According to PBEsol, a slab model of the (100) surface of HfWNi4 intermetallic (about 8 Å thick ({001} on the underlying tetragonal axes), with Fe for the outermost Ni) has a magnetic moment of 0.6 μB per atom.
According to r²SCAN, silicon carbide [Pmma, orthorhombic] has a density of electronic states g(E) within roughly 0.4 eV on either side of the Fermi level of 0.138 states/eV per atom.